Simulation summary

Q: What does rev-vdW-DF2 give for adsorbed Ru(CO)$_{4}$ on Ru(0001) with preadsorbed O at 5.9 atoms/nm² (slab area 1.02 × 10⁻¹⁴ cm² per cell) (remark: this method missed its lab check on clean surfaces)?
A: The E$_{ad}$ (negative = bound) is -3.05 eV.

Q: What does PBEsol on rescaled r²SCAN geometries give for H at a vacancy trap on the Ta sublattice of N2 Ta1 Ti1 in I4$_{1}$/amd (H neighboring 1 N, after a single Ti hop from its own site to one normally held by Ta, counting the energy to form the vacancy, H$_{2}$ gas as H source, removed Ta sent to its elemental reservoir) (remark: not checked against measurements; the real crystal is probably full of vacancies, unlike this ideal one)?
A: The E$_{sol}$ (no ZPE) is 1.29 eV and the dissolution energy with r2SCAN zero-point correction is 1.46 eV.

Task: estimate the hybrid DFT (HSE06) result for a zirconium–aluminum defect pair (ZrSi–AlSi) in alpha-quartz silicon(IV) oxide (minimum-energy configuration at every charge state) (remark: the pair may not be bound; not checked against measurements).
Answer: change in charged-state formation energy at E$_{F}$ = VBM, q = -1, hydrostatic ΔV/V = -1.5% 97 meV, change in charged-state formation energy at E$_{F}$ = VBM, q = -1, hydrostatic ΔV/V = +1.5% -95 meV, strain-induced shift in formation energy under -2% in-plane biaxial strain on (001), q = -1, E$_{F}$ = E$_{VBM}$ 258 meV, strain-induced shift in formation energy under +2% in-plane biaxial strain on (001), q = -1, E$_{F}$ = E$_{VBM}$ -255 meV, formation enthalpy change of the defect in charge state -1 with uniaxial loading along [100] to -1% strain, preferred orientation, Fermi energy at the valence-band edge 16 meV and formation enthalpy change of the defect in charge state -1 with uniaxial loading along [100] to +1% strain, preferred orientation, Fermi energy at the valence-band edge -102 meV

Task: estimate the r²SCAN+rVV10 result for InMe3 adsorbed on bare monoclinic WO3(001) (molecular adsorbate, areal density 0.92 nm⁻²) (remark: not checked against measurements; partly dissociated, with a bond stretched by over 18%; at best metastable, as a reacted form is lower in r2SCAN+rVV10).
Answer: energy of adsorption, negative when adsorption is favorable -1.09 eV

Task: estimate the HSE06 ΔSCF result for a Si atom (bonded to 4 O at 1.58 to 1.79 Å; 5.2 Å from the defect's centre; 4.5 Å into the amorphous SiO2 from the interface) at an O vacancy with added 2 H (charge +4; 0.2 Å into the amorphous SiO2 from the interface) in a stack of model 2 of the amorphous SiO$_{2}$/amorphous InGaZnO$_{4}$ heterostructure (remark: atoms' shifts narrowly missed their lab check; one small model of the interface; atoms move off their sites; the passivant doesn't stay bonded at the defect; the frozen core made Si's shifts 12% too large in test molecules).
Answer: ΔE$_{B}$(Si 2p) referenced to the average line position inside the a-SiO$_{2}$ layer without the defect 2.35 eV

Q: What does RPBE//rev-vdW-DF2 give for the reaction CH3CH(CH3)NH2* → CH3CH(CH3)NH* + H* on Al/Cu-terminated η2-CuAl(001) (axes b < c < a)?
A: The activation energy from the adsorbed reactant is 1.08 eV and the E$_{TS}$ − E(gas-phase reactant) is 0.38 eV.

Q: What does harmonic transition-state theory on optB88-vdW//rev-vdW-DF2 give for the reaction SiHCl3* → SiCl3* + H* on Si-terminated IrSi(011) (axes b < a < c) precovered with 3.8 PF3 per nm² (slab area 1.57 × 10⁻¹⁴ cm² per cell) (remark: the same calculation in rev-vdW-DF2 missed its lab check on clean surfaces' barriers; may be too fast, as any rise to the separated fragments isn't counted)?
A: The log10 k$_{fwd}$ (s⁻¹) at 200 °C is 7.3, the log10 k$_{fwd}$ (s⁻¹) at 300 °C is 8.0, the log10 k$_{fwd}$ (s⁻¹) at 400 °C is 8.4 and the decadic logarithm of the reactive sticking coefficient at 300 °C in the absence of blocking by the layer is -4.0.

Task: estimate the rev-vdW-DF2 result for HCOOH* → COOH* + H* on Mo(110) precovered with 3.6 PF$_{3}$/nm² (slab area 1.12 × 10⁻¹⁴ cm² per cell) (remark: this method missed its lab check on clean surfaces' barriers).
Answer: activation energy from the adsorbed reactant 0.43 eV, reverse barrier referenced to the products adsorbed separately 0.88 eV and difference in gas-referenced transition-state energy between the covered and clean surfaces (covered − clean) -0.14 eV

Task: estimate the hybrid DFT (HSE06) result for indium on the gallium site (InGa) in ordered Ga$_{0.5}$Al$_{0.5}$Sb in P-4m2 (alloy with ordered site occupancies).
Answer: only thermodynamically stable charge state 0.00 e

Q: What does ωB97M-V/SMD//B3LYP-D4 with 12 explicit outer waters give for [Cr(C$_{10}$H$_{12}$N$_{2}$O$_{8}$)]− in water (octahedral, quartet, ligand bound by 2 amine N and 4 carboxyl O; ligand, in any protonation state: ethylenediaminetetraacetate)?
A: The net IAO charge on the outer-sphere waters is -0.46 e.

Q: What does rev-vdW-DF2 give for the band of the N-H stretch of weakly hydrogen-bonded NH bonded to two Si (one mode per cell) at the reacting site after the step Ru(dmbd)(CO)3 → Ru(dmbd)(CO)2* + CO (dmbd = 2,3-dimethylbutadiene) on β-Si$_{3}$N$_{4}$(0001) surface terminated with 6.0 NH$_{2}$ and 6.0 NH per nm² (computational cell 1.5 nm² in area) (remark: such values missed their lab check in r2SCAN+rVV10; the product may have lower forms)?
A: The harm. freq. is 3338 1/cm.

Task: estimate the DFT (r2SCAN) result for a Ta atom (bonded to 4 O at 1.88 to 2.01 Å and 1 N at 2.15 Å; 2.3 Å into the amorphous Ta2O5 from the electrode's outer plane) in a stack of amorphous Ta2O5 between TiN(001) electrodes (remark: one small model of the interface).
Answer: Bader charge on Ta in the ground state 2.75 e and electron gain on the core-hole atom in bands within about 1 eV of the Fermi level 0.77

Q: What does RPBE on r²SCAN geometries give for dissolved Sb in Zr in P63/mmc (remark: the same calculation in r2SCAN missed its lab check on differences between solutes)?
A: The equilibrium activation energy for diffusion by the vacancy mechanism, relative to its most stable site is 2.78 eV.

Q: What does RPBE//rev-vdW-DF2 give for the reaction Ir(C2H4)2(Cp)* + H* → Ir(C2H4)2* + CpH* on Ir(211) precovered with 5.5 H per nm² (slab area 1.82 × 10⁻¹⁴ cm² per cell) (remark: the clean surface was searched harder than the layer; an earlier saddle may be higher; the clean surface's cell may differ in width; the clean surface's value is doubtful)?
A: The difference in gas-referenced transition-state energy between the covered and clean surfaces (covered − clean) is 1.43 eV.

Task: estimate the r²SCAN on r²SCAN+rVV10 geometries result for reacted SiHCl3 (split into Cl2HSi (on Ga and O) and Cl (on Ga)) on bare (010)-oriented β-Ga$_{2}$O$_{3}$ surface (areal coverage of 0.73 per square nanometer) (remark: the surface is metastable, as it has a lower form; other products may be lower).
Answer: vacuum-level shift upon adsorption (vs. the adsorbate-free surface) -0.42 eV

Q: What does HISS give for a regular Ge-Ge bond with 2 added F in the interfacial region of nitrided GeO$_{2}$ on Ge(001) (Ge side of interface 2, d = 1.1 Å) (remark: one site in one model; shallow levels aren't counted)?
A: The stable defect charge state q from VBM to CBM of Ge is 0.00 e.

Task: estimate the hybrid DFT (HSE06) result for Cu on Hf's site in HfSiO4 in I41/amd (charge 0, spin 3/2, about Cs symmetry, nucleus: Hf with 8 O at 2.08 to 2.27 Å, 3.85 Å from the atom with the most spin) (remark: hardly checked against measurements for such a metal; a lower, rearranged state exists; the ground state is unsure; the isotropic part lacks core polarization).
Answer: ¹⁷⁷Hf HFC principal value A$_{ii}$ (lowest in magnitude) -5.45 MHz, hafnium-177 hyperfine interaction tensor eigenvalue with the middle absolute value -5.76 MHz and ¹⁷⁷Hf HFC principal value A$_{ii}$ (greatest in magnitude) -6.10 MHz

Q: What does RPBE give for Si-doped Σ13 (431)[-111] symmetric tilt grain boundary in fcc Cu (area per solute atom of 0.98 nm²) (remark: only its sign in r2SCAN was checked against measurements)?
A: The ΔW$_{sep}$ per solute atom (Rice-Wang), as-cleaved solute site, negative for embrittlement is 0.04 eV.

Q: What does r²SCAN+rVV10 give for wurtzite GaN with Sr on 25% of the cation sites and Si on 25% of the cation sites (stress-free, one quasi-random Ga24Sr12Si12N48 cell, lowest unconstrained path found for polarization reversal in 48 formula units) (remark: not checked against measurements; the saddle is unconfirmed)?
A: The switching barrier E$_{b}$ is 24.4 meV per formula unit.

Task: estimate the r²SCAN+rVV10 result for a surface Hf atom (bonded to 5 O and F, and to F of the adsorbate; 3.1 Å below the adsorbate-free surface's top heavy atom) beside intact adsorbed BF3 on amorphous HfO$_{2}$ with 6.7 F atoms/nm² (areal coverage of 0.84 per square nanometer) (remark: one small patch, and a learned potential made the glass; the surface is metastable, as it has a lower form).
Answer: min. Hf-O bond distance 2.06 Å, length of the longest hafnium–oxygen bond 2.26 Å, Hf-F bond distance 2.10 Å and substrate–adsorbate bond distance d(Hf–F) 2.23 Å

Task: estimate the r²SCAN ΔSCF on HSE06 geometries result for a Si atom (bonded to 3 O at 1.61 to 1.65 Å and 1 Si at 2.38 Å; 1.3 Å from the defect's centre; 1.7 Å into the amorphous SiO2 from the SiO2/HfO2 interface nearest the channel's upper face) at an O vacancy (charge 0; 1.6 Å into the amorphous SiO2 from the SiO2/HfO2 interface nearest the channel's upper face) in a stack of HfO$_{2}$ on SiO$_{2}$/Si(001) (remark: atoms' shifts narrowly missed their lab check; one small model of the interface; the frozen core made Si's shifts 12% too large in test molecules; includes this model's interface dipole).
Answer: Si 2p CLS vs. the average BE inside defect-free Si 3.02 eV

Task: estimate the r²SCAN+rVV10 result for monoclinic (P21/c) ZrO2 with V on 6.25% of the cation sites and N on 3.12% of the anion sites (stress-free, one quasi-random Zr30V2O62N2 cell).
Answer: crystallographic density 5.748 g cm⁻³ and ω$_{eff}$ of the polar phonons 346 1/cm

Q: What does RPBE on rescaled r²SCAN geometries give for C at a vacancy trap on the Hf sublattice of HfN (hafnium(III) nitride) in Fm-3m (C with 1 N neighbours, host N displaced off lattice sites, vacancy formation included, C from CH$_{4}$ releasing H$_{2}$, removed Hf referenced to the pure element) (remark: not checked against measurements)?
A: The E$_{sol}$ (no ZPE) is 5.75 eV and the dissolution energy with r2SCAN zero-point correction is 5.25 eV.

Task: estimate the transition-state theory on HSE06-D3(BJ)//r²SCAN+rVV10 result for the ligand transfer O* + COF2 → O-COF* + F*, which hands F to a top Zr atom (originally bonded to 6 O) on clean (-111)-oriented slab of monoclinic ZrO$_{2}$ (periodic surface cell, 1.33 nm² in area) (remark: not checked against measurements; a higher saddle may lie on the way; a lower path may exist; the ligand ends on another atom; the saddle covers only a later part of the step).
Answer: log10 of the rate constant (s⁻¹) from the adsorbed state at 150 °C 9.2, log10 of the rate constant (s⁻¹) from the adsorbed state at 250 °C 9.7 and log10 of the rate constant (s⁻¹) from the adsorbed state at 350 °C 10.1